First-principles data

According to PW91, hexagonal intermetallic LaCo$_3$Pb$_2$ [P6/mmm, no. 191] (at 3 GPa) (remark: doubtful) has a density of electronic states g(E) within roughly 0.2 eV on either side of the Fermi level of 0.602 states/eV per atom.
At the DFT-PBEsol level, orthorhombic gold silver indium antimonide AuAg$_8$In$_2$Sb [Amm2, no. 38] (+1.6% biaxial strain in the (001) plane) shows a density of electronic states g(E) within roughly 0.4 eV on either side of the Fermi level of 0.314 states/eV per atom, a ΔE vs. the undeformed cell of 3.383 meV per atom and a mean biaxial stress (tension positive) of 1.878 GPa.
At the rev-vdW-DF2 level, trigonal titanium tantalum aluminum carbide TiTaAlC [P-3m1, no. 164] shows a density of electronic states g(E) within roughly 0.2 eV on either side of the Fermi level of 0.268 states/eV per atom.
According to optB88-vdW, W3Mo [R-3m] (-1% biaxial strain in the (0001) plane) has a density of electronic states g(E) within roughly 0.2 eV on either side of the Fermi level of 0.510 states/eV per atom and an average v$_F$ of 7.708 10⁵ m/s.
At the DFT (LDA) level, cubic cesium potassium tungsten fluoride CsKWF$_6$ [F-43m, no. 216] shows a theoretical density of 5.144 g/cm³, an average distance from each atom to its closest neighbor of 2.191 angstrom, a unit-cell edge length a of 8.465 angstrom and a mean distance d$_{avg}$ of the 6 nearest atoms from the W site of 1.960 angstrom.
According to DFT-PBEsol, Li2TaNbO6 [R3] (-1% biaxial strain in the (0001) plane) has a unit-cell edge length a of 5.149 angstrom, a unit cell dimension c of 14.23 angstrom, a theoretical density of 5.849 g/cm³, an average distance from each atom to its closest neighbor of 1.938 angstrom, a minimum first-shell distance around Nb of 1.889 angstrom and a distance from niobium to the furthest atom in its first coordination sphere of 2.105 angstrom.
According to DFT-PBEsol, tetragonal intermetallic Y$_2$PdInPb$_4$ [P4/mmm, no. 123] has a formation energy of -0.44 eV atom⁻¹.
According to PET-OMAD-S (machine-learned potential), hexagonal molybdenum indium selenide Mo$_3$InSe$_3$ [P6$_3$/m, no. 176] has a lowest ω$_{opt}$(Γ) (< 0 if imaginary) of 39.42 cm-1.